First-principles data

Compound & Space group & System & Theory & Remark & Result & experiment \\
\hline
AlB3P2As2 & R3m & (11-20) surface, 3.4 Å film & PET-OMAD-S (machine-learned potential) & - & surface energy 0.91 J/m² & - \\
zinc-blende GaN & F-43m & (110) surface, 11.1 Å film & PBE & - & electron affinity 4.15 eV & GaN (wurtzite, P63mc): electron affinity = 4.1 eV (298 K) \\
TaSi$_{4}$C$_{5}$ & R3m & - & PBEsol & - & lattice constant a 3.126 Å; lattice constant c 39.23 Å & - \\
4H-germanium & - & (0001) surface, 13.2 Å film with H-terminated surfaces & LDA & doubtful: it includes the strain energy of another functional's geometry & surface energy relative to the bulk and H2 molecules 0.228 J/m² & - \\
Ni$_{2}$P (dinickel phosphide) & P31m & neutral $\mathrm{v_{Ni}}$ (4-fold site), 27-atom host supercell, P-rich regime & PBE & - & formation energy 0.13 eV & - \\
fcc titanium & - & - & PBE & - & density of states within about 0.4 eV of the Fermi level 1.701 states/eV per atom & - \\
galena (lead sulfide) & - & neutral $\mathrm{v_{Pb}}$, 32-atom host supercell, S-rich regime & LDA & doubtful: it includes the strain energy of another functional's geometry & formation energy 1.73 eV & - \\
NiBi$_{2}$TiS$_{6}$ & R3 & $\mathrm{Hg_{Bi}}$ (site 2 of 2), substitution level 1/8 & PBEsol & not the ground state & net spin moment of the cell 6.952 μB; largest spin moment on one atom 1.043 μB & - \\